Within r²SCAN, Heusler ScPd2In (Fm-3m) is found to have an average volume per atom of 17.4 Å³/atom.
Within HSE06+BSE, CaFe2O4-type strontium indium oxide is found to have an index of refraction n at a wavelength of 589 nm accounting for electron-hole attraction of 2.136.
Within HSE, Pt₃S₄Se₂ (P3m1) is found to have a theoretical lowest direct bandgap of 1.327 eV.
intermetallic Mg₂LaZn₃ (P6/mmm) was studied in M06-SX, where its electronic DOS in a window of about ±0.2 eV centered on the Fermi energy equals 0.284 states/eV per atom.
Within GGA-PBEsol, Na₂CdSnSe₃S (P1) is found to have an average volume per atom of 29.0 Å³/atom.
intermetallic Ti₃Co₂Ir₃ (P-62m) (-3.6% axial strain along [0001] at fixed cross-section) was studied in HISS, where its electronic DOS in a window of about ±0.2 eV centered on the Fermi energy equals 0.658 states/eV per atom, its strain energy Es equals 24.34 meV/atom and its σ (uniaxial, tension positive) equals -17.21 GPa.
Within r²SCAN, scandium gallium nitride (ScGaN₂) (Pmn2₁) (using the ScInN₂ cell parameters) is found to have an average nearest-neighbor distance ⟨dNN⟩ of 2.083 angstrom and a ⟨dNN⟩ (Ga site, 4-fold coordination) of 2.088 angstrom.
Within PET-OMat-S (machine-learned potential), scandium indium sulfide (ScInS₂) (R3m) (remark: without LO-TO splitting) is found to have a highest phonon wavenumber at q = 0 (without LO–TO splitting) of 304 cm-1.
NaLi₂BN₂ (I4/mmm) was studied in GGA-PBEsol, where its ε∞ (isotropic average) equals 3.465, its static refractive index n(0) averaged over directions equals 1.861 and its birefringence Δn (ne − no) equals 0.251.
Within GGA-PBEsol, Ca5B3O9F (Cm) is found to have a total (electronic + ionic) dielectric constant of 11.5.
CuAlTe2 (I-42d) (at 0.5 GPa) was studied in rVV10, where its average volume per atom equals 28.4 Å³/atom.
Mg₄SSe₂Te (P-4m2) was studied in PBE0, where its theoretical VBM–CBM gap equals 3.53 eV.
Pd2PtSn (P4/mmm) (-4.5% biaxial strain in the (001) plane) was studied in HISS, where its average volume per atom equals 15.2 Å³/atom.
ZrGeO4 (Cmmm) (-1.5% biaxial strain in the (010) plane) was studied in HSE, where its theoretical VBM–CBM gap equals 3.26 eV.
Within HSE, PtNiGe2 (Pmc21) is found to have an average volume per atom of 14.7 Å³/atom.
Cs3RbN6Br2 (P4) was studied in PET-OMat-S (machine-learned potential), where its bulk modulus B0 equals 14 GPa.
LuGeBi (Cmcm) was studied in GGA-PBEsol, where its electronic DOS in a window of about ±0.2 eV centered on the Fermi energy equals 0.388 states/eV per atom, its GH equals 36.05 GPa, its isotropic Young's modulus in the Voigt–Reuss–Hill (VRH) scheme equals 92.45 GPa, its Poisson's ratio (Voigt–Reuss–Hill average) equals 0.282, its polycrystalline P-wave velocity equals 3.338 km/s and its speed of sound (shear waves, polycrystal) equals 1.839 km/s.
Within r²SCAN, Mg₂BiPO₆ (Cmcm) is found to have an ε∞ (isotropic average) of 3.303 and a static refractive index n(0) averaged over directions of 1.817.
Co5In (P-62m) was studied in PBEsol+DMFT, where its largest persistent d-electron local moment in the paramagnet equals 0.771 μ_B, its highest instantaneous on-site magnetic moment of the d electrons equals 1.602 μ_B and its effective mass enhancement equals 2.268.
La₂NSeF (C2/m) was studied in r²SCAN, where its total (electronic + ionic) dielectric constant equals 19.6.
intermetallic TiTa₂Mo₆ (P-31m) was studied in LDA, where its theoretical VBM–CBM gap equals 0.00 eV.
Within r²SCAN, Nb5VCN5 (P3m1) is found to have an average volume per atom of 10.6 Å³/atom.
CrPd4Au (Pmmm) was studied in PBEsol+DMFT, where its theoretical VBM–CBM gap equals 0.00 eV.
Within mBEEF, Cs2TiTeO6 (Fm-3m) is found to have an E_f of -1.72 eV atom⁻¹.